Ba2CuO3 [Immm], Mo substituting for Cu, 1 in 5
functional: PET-OMAD-S (machine-learned potential)
energy of substitution: -1.67 eV

Ag2W2O7 [P-1, #2], molybdenum-on-tungsten substitution (5-fold site), 1 out of 8
functional: HSE06
energy of substitution: 0.86 eV

wurtzite InAs [P6_3mc, #186], silicon-on-indium substitution, 1 out of 18
functional: SOGGA
remark: doubtful: it includes the strain energy of another functional's geometry
energy of substitution: 0.81 eV

Ba5Sn2Bi [Fmmm], P substituting for Bi, 1 in 4
functional: PBEsol
energy of substitution: 0.59 eV